DFT results

crystal & space group & case & experiment & method & ionization potential [eV] \\
\hline
melilite-type CuBa2Ge2O7 & - & (201) face, top layer O, then O, O, O, Ge, Ge and Ba2O, from the bulk band edges & - & hybrid DFT (HSE06) & 7.60 \\
C6H5Br3Se & C2/c, no. 15 & (010) face, top layer 2 H, then 2 H, 4 C, C2H2, C2H2 and 4 C, from the bulk band edges & - & r2SCAN+rVV10 & 5.32 \\
Sn2InBi3Se8 & C2/m, no. 12 & (010) face, top layer Sn2InBi3Se8, then Sn2InBi3Se8, from the bulk band edges & - & r2SCAN+rVV10 & 5.16 \\
stannite HgCu2GeS4 & - & (101) face, top layer half a layer of Hg, then S, from the bulk band edges & - & DFT (r2SCAN) & 4.99 \\
double perovskite TaCrSr2O6 & - & (111) face, top layer half a layer of Cr, then SrO3, from the bulk band edges & - & hybrid DFT (HSE06) & 4.74 \\
NiMgO2 & I41/amd, no. 141 & (101) face, top layer MgO, then NiO, from the bulk band edges & - & hybrid DFT (HSE06) & 5.59 \\
NaBr·2H2O & P21/c, no. 14 & (100) face, top layer 2 H, then Br, from the bulk band edges & - & hybrid DFT (HSE06) & 7.07 \\
PdSrO3 & C2221, no. 20 & (111) face, top layer SrO2, then Pd, from the bulk band edges & - & DFT (r2SCAN) & 5.35 \\
GeAs2O7 & P-1, no. 2 & (010) face, top layer half a layer of Ge, then O, from the bulk band edges & - & hybrid DFT (HSE06) & 9.99 \\
GeF2 & P212121 & (101) surface, ending in Ge over F, from the bulk band edges & - & hybrid DFT (HSE06) & 7.17 \\
InGeSbO6 & P42nm, no. 102 & (100) face, top layer 2 O, then O, from the bulk band edges & - & DFT (r2SCAN) & 8.26 \\
Hf2NiRuSb2 & I-42d & (101) surface, ending in Ni over HfSb and Ni, from the bulk band edges & - & DFT (r2SCAN) & 4.03 \\
Ru2Ba5O10 & P63/mmc, no. 194 & (0001) face, top layer half a layer of O, then Ba, from the bulk band edges & - & DFT (r2SCAN) & 2.79 \\
tin monosulfide (SnS) & Cmcm, no. 63 & (021) face, top layer S, then Sn, from the bulk band edges & SnS (Pnma): ionisation energy 4.71 eV (single crystal, 300 K, XPS) & hybrid DFT (HSE06) & 5.62 \\
RhNiF6 & R-3, no. 148 & (01-12) face, top layer half a layer of F, then 2 F and NiRh, from the bulk band edges & - & hybrid DFT (HSE06) & 9.80 \\
Sr2Nb2O7 & Cmc21 & (010) surface, ending in O over Sr, O and Nb, from the bulk band edges & - & hybrid DFT (HSE06) & 7.63 \\
YAgZrS4 & Imma & (001) surface, ending in Zr2S4 over Ag, from the bulk band edges & - & DFT (r2SCAN) & 5.87 \\
Ca2SiF8 & C2/m, no. 12 & (010) face, top layer 2 F, then Ca2SiF4, from the bulk band edges & - & DFT (r2SCAN) & 8.77 \\
LaRbF4 & Pnma, no. 62 & (101) face, top layer Rb, then F and F, from the bulk band edges & - & hybrid DFT (HSE06) & 8.42 \\
Ru2Lu5O12 & C2/m, no. 12 & (11-2) face, top layer O, then RuO4, from the bulk band edges & - & DFT (r2SCAN) & 5.26 \\
indium monoxide (InO) & I4/mmm, no. 139 & (001) face, top layer In, then 2 O, from the bulk band edges & - & DFT (r2SCAN) & 5.40 \\
AgNa2As & Cmcm, no. 63 & (110) face, top layer Na, then As, from the bulk band edges & - & DFT (r2SCAN) & 3.13 \\
zinc sulfate (ZnSO4) & Cmcm, no. 63 & (112) face, top layer O, then O and O, from the bulk band edges & - & hybrid DFT (HSE06) & 9.15 \\
Ca2Ge7O16 & P-4b2 & (110) surface, ending in 4 O over 2 Ge, from the bulk band edges & - & hybrid DFT (HSE06) & 9.18 \\